Task: estimate the DFT (PBEsol) result for Al2Ga2N2PAs in Pm (1 + 1 superlattice).
Answer: theoretical density 4.321 g/cm³, ⟨d_NN⟩ 2.055 Å, lattice parameter a 5.903 Å, lattice parameter b 3.496 Å, unit cell dimension c 6.095 Å and lattice parameter β (conventional cell) 90.09 degrees

Task: estimate the DFT (PBE) result for ordered Cd0.75Zn0.25S0.5Te0.25Se0.25 in Pm (2 + 2 superlattice).
Answer: theoretical density 5.032 g/cm³, ⟨d_NN⟩ 2.523 Å, lattice parameter a 7.403 Å, lattice parameter b 4.283 Å, unit cell dimension c 14.22 Å and lattice parameter β (conventional cell) 99.79 degrees

Task: estimate the DFT (PBEsol) result for ordered Cd0.5Hg0.5O in P4/mmm (1 + 1 superlattice).
Answer: theoretical density 10.58 g/cm³, ⟨d_NN⟩ 2.377 Å, lattice parameter a 3.374 Å, unit cell dimension c 4.755 Å, mean Cd–neighbor distance (6 nearest neighbors) 2.383 Å and mean Hg–neighbor distance (6 nearest neighbors) 2.383 Å

Q: What does DFT (PBEsol) give for Co2NiPtSi4 in Pmm2 (2 + 2 superlattice)?
A: The theoretical density is 8.442 g/cm³, the ⟨d_NN⟩ is 2.333 Å, the lattice parameter a is 3.323 Å, the lattice parameter b is 11.88 Å, the unit cell dimension c is 4.822 Å and the mean Ni–neighbor distance (6 nearest neighbors) is 2.361 Å.

Q: What does DFT (r2SCAN) give for ordered Hf0.25Zr0.25Ti0.5Si0.5Ge0.5 in Pm (2 + 2 superlattice)?
A: The theoretical density is 7.082 g/cm³, the ⟨d_NN⟩ is 2.576 Å, the lattice parameter a is 6.812 Å, the lattice parameter b is 3.758 Å, the unit cell dimension c is 10.39 Å and the lattice parameter β (conventional cell) is 90.25 degrees.

Q: What does DFT (PBEsol) give for Cd4Zn2Se3S3 in Pm (1 + 1 superlattice)?
A: The theoretical density is 5.159 g/cm³, the ⟨d_NN⟩ is 2.465 Å, the lattice parameter a is 7.088 Å, the lattice parameter b is 4.096 Å, the unit cell dimension c is 10.13 Å and the lattice parameter β (conventional cell) is 90.01 degrees.

Q: What does DFT (PBE) give for α-iron(II) sulfate?
A: The theoretical density is 3.470 g/cm³, the ⟨d_NN⟩ is 1.582 Å, the lattice parameter a is 5.309 Å, the lattice parameter b is 8.127 Å, the unit cell dimension c is 6.740 Å and the mean Fe–neighbor distance (6 nearest neighbors) is 2.165 Å.
In experiments on it, the density is 3.65 g/cm³ (α, CrVO4 type, powder, X-ray density).

Task: estimate the DFT (PBEsol) result for Ba2F2IBr in P2_1/m (2 + 2 superlattice).
Answer: theoretical density 5.438 g/cm³, ⟨d_NN⟩ 2.901 Å, lattice parameter a 7.656 Å, lattice parameter b 4.544 Å, unit cell dimension c 9.118 Å and lattice parameter β (conventional cell) 90.40 degrees